Calculations on LaAgCdAs2 (No. 156) (using the LaAgCdP2 cell parameters) with DFT-PBEsol (remark: doubtful) yield a mean electronic dielectric constant ε_∞ of 18.66 and a zero-frequency electronic refractive index (directional average) of 4.320.

With DFT (LDA), we obtain for ordered Mg0.25Cd0.75Se0.25Te0.25S0.5 (No. 38) (remark: doubtful) a mean electronic dielectric constant ε_∞ of 6.908 and a zero-frequency electronic refractive index (directional average) of 2.628.

Calculations on YMoN3 (Ama2) with DFT-PBEsol (remark: doubtful) yield a mean electronic dielectric constant ε_∞ of 8.523 and a zero-frequency electronic refractive index (directional average) of 2.920.

Calculations on Sr4SnGeO8 (C2/m) with SG4 yield a mean electronic dielectric constant ε_∞ of 4.036 and a zero-frequency electronic refractive index (directional average) of 2.009.